According to DFT-r2SCAN, ThMnCuGe₂ (P4₂/mmc) has a mass density of 9.05 g/cm3, a decomposition energy (negative if stable) of -12 meV per atom, an E_coh of 4.71 eV/atom and a density of states at the Fermi level of 0.29 per eV per atom.
At the DFT-r2SCAN level, CsAu (P4₂/nmc) shows a mass density of 6.77 g/cm3 and an E_coh of 2.38 eV/atom. In the lab, CsAu (CsCl type, Pm-3m) shows a density of 7.065 g/cm³.
According to r2SCAN+rVV10, AgHgCl₄ (P2₁/c) has a mass density of 4.99 g/cm3, a decomposition energy (negative if stable) of 30 meV per atom, an E_coh of 2.21 eV/atom and a density of states at the Fermi level of 0.19 per eV per atom.
At the DFT-r2SCAN level, perovskite KCuF₃ (I4/mcm) shows a mass density of 4.00 g/cm3, a decomposition energy (negative if stable) of -32 meV per atom and an E_coh of 3.87 eV/atom.
According to DFT-r2SCAN, RhPtBi4 (C2/m) (no spin) has a mass density of 12.10 g/cm3, an E_coh of 3.56 eV/atom and a density of states at the Fermi level of 0.522 per eV per atom.
At the r2SCAN+rVV10 level, Rb₂CuCl₄·2H₂O (P4₂/mnm) shows a mass density of 3.06 g/cm3, a decomposition energy (negative if stable) of -3 meV per atom and an E_coh of 3.41 eV/atom.
At the DFT-r2SCAN level, Ba₃Al₄ (Immm) shows a mass density of 3.46 g/cm3, a decomposition energy (negative if stable) of 78 meV per atom, an E_coh of 3.14 eV/atom and a density of states at the Fermi level of 0.74 per eV per atom.
At the DFT-r2SCAN level, Bi2WO6 (Aea2) shows a mass density of 9.23 g/cm3, a decomposition energy (negative if stable) of -46 meV per atom and an E_coh of 5.13 eV/atom. Experimentally, Bi2WO6 (Pca21) has a density of 9.5 g/cm³.
At the DFT-r2SCAN level, LaCoRuSi₂ (I4̄m2) shows a mass density of 6.94 g/cm3, a decomposition energy (negative if stable) of 13 meV per atom, an E_coh of 5.64 eV/atom and a density of states at the Fermi level of 0.56 per eV per atom.
According to DFT-r2SCAN, LiIrS2 (P-3m1) has a mass density of 6.87 g/cm3 and a decomposition energy (negative if stable) of -7 meV per atom.
According to r2SCAN+U+rVV10, FeBr₂ (Pnnm) has a mass density of 4.86 g/cm3. In experiments on FeBr2 (phase not stated), the density is 4.636 g/cm³ (298 K, hexagonal crystals).
According to DFT-r2SCAN, Tl₂NpF₆ (Cmcm) has a mass density of 8.05 g/cm3, a decomposition energy (negative if stable) of -2 meV per atom and an E_coh of 4.64 eV/atom.